Computed values

Calculations on Cs₂NF [Imm2] with DFT-PBEsol yield a mean density of states in a window of roughly ±0.2 eV centred on EF of 1.327 states/eV per atom and a mean Fermi velocity ⟨vF⟩ of 1.839 10⁵ m/s.

With PET-OMat-S+D3(BJ) (machine-learned potential), we obtain for an ordered Hg₀.₈Zn₀.₂Te(112̄0) slab [R3m] (9.1 Å film) an E_surf of 0.27 J m-2.

With TPSS, we obtain for 3C-SiC [F-43m] (remark: doubtful: it includes the strain energy of another functional's geometry) a heat of formation of -0.37 eV per atom. In experiments on it, the formation enthalpy is -66.9 kJ/mol (3C, 300 K).

With DFT-PBEsol, we obtain for BaSrF4 [R-3m] a lowest Γ-point phonon frequency excluding acoustic modes (imaginary reported as negative) of 80.75 cm⁻¹.

Calculations on the neutral point defect V(O) (site 2 of 2) in SiO₂ [Pna2₁] (24-atom cell, Si-rich) with DFT-PBEsol (remark: doubtful: it includes the strain energy of another functional's geometry) yield an E_form of 1.02 eV.

With DFT-PBE, we obtain for the (100) surface of TaW [Cmmm] (11.1 Å film) a mean density of states in a window of roughly ±0.2 eV centred on EF of 1.060 states/eV per atom.

Calculations on an ordered ZnS₀.₄Te₀.₆(112̄0) slab [R3m] (8.2 Å film) with DFT (LDA) (remark: doubtful: it includes the strain energy of another functional's geometry) yield an E_surf of 0.35 J m-2.

With PBE+D3(BJ), we obtain for the point defect Bi(S) (next to 3 Cd and 1 Hg) in Cd₂Hg₄S₃Te₃ [P3m1] (1 in 9) (remark: doubtful: it includes the strain energy of another functional's geometry) a ΔE_sub of 2.08 eV.

Calculations on CdHgZnTe₃ [Imm2] with DFT-PBEsol (remark: doubtful: the gap is so narrow that the bands may be inverted) yield an electron effective mass m* of 0.02 m_0.

Calculations on HfWN2 [P-6m2] with DFT-PBEsol yield a heat of formation of -1.09 eV per atom.

Calculations on In₅Al₃As₂Sb₆ [Pm] with DFT-r2SCAN (remark: doubtful: it includes the strain energy of another functional's geometry) yield a heat of formation of -0.28 eV per atom.

With DFT-PBE, we obtain for Al₂Ir [P4/mmm] a cell length a of 4.287 Å and a unit cell dimension c of 2.816 Å.

With PET-MAD-S 1.6 (machine-learned potential), we obtain for TaVN2 [P-6] a volume per atom of 10.5 A^3/atom.

Calculations on a t-HfO₂(100) slab (9.0 Å film) with vdW-DF-cx yield an IP of 5.00 eV.

Calculations on the (11-20) surface of LiCuS [P63/mmc] (7.8 Å film) with SevenNet-0 (machine-learned potential) yield an E_surf of 0.29 J m-2.

Calculations on Cs₂Os₄O₁₁N [C2] (middle pair) with DFT-r2SCAN yield a mean density of states in a window of roughly ±0.4 eV centred on EF of 0.488 states/eV per atom and a pair association energy (negative favors association) of 0.058 eV.

Calculations on SnSi₃Ge₃C [Cm] with PET-MAD-S 1.6 (machine-learned potential) yield a volume per atom of 19.7 A^3/atom.

Calculations on a sheet of 1T-Sc2CCl2 [P-3m1] (2 layers) with rVV10 yield an IP of 6.08 eV.

Calculations on WMoSeTe₃ [C2/m] with rev-vdW-DF2 yield a volume per atom of 24.3 A^3/atom.

Calculations on the point defect Ta(Nb) in NbWSe₃Te [P3m1] (1 in 4) with PBE+D3(BJ) yield a cell length a of 3.392 Å, a unit cell dimension c of 13.02 Å, an average distance from the dopant site to its 6 nearest neighbors of 2.665 Å and a volumetric strain based on volume per atom of 0.124 %.

Calculations on an Au₃AgIn(112̄0) slab [P3m1] (9.2 Å film) with DFT-PBE yield a nearest-neighbor distance averaged over all atoms of 2.792 Å, a separation of the film's two opposite outermost atomic planes of 6.996 Å and a shortest nearest-neighbor distance of 2.745 Å.

Calculations on the (100) surface of In [I4/mmm] (5.0 Å film) with rev-vdW-DF2 yield an E_surf of 0.54 J m-2. In the lab, In (I4/mmm) shows a mean surface energy of 0.6 J/m².

Calculations on a BaCu(101̄0) slab [P6₃/mmc] (3.9 Å film) with DFT-PBE yield a mean density of states in a window of roughly ±0.2 eV centred on EF of 0.926 states/eV per atom.

Calculations on Sc₂Ge₂Te₅ [P3̄m1] with rev-vdW-DF2 yield a cell length a of 4.169 Å and a unit cell dimension c of 17.06 Å.